Calculated properties

## MoCs2OF5, thin film exposing the (100) face, ~10 Å slab cut parallel to {110} of the cubic parent structure, with Br occupying the outermost F sites
vdW-DF-cx results
computed energy band gap: 0.6 eV

## intermetallic Y3NiZn2Al3 in P-62m
r2SCAN meta-GGA results
computed energy band gap: 0.0 eV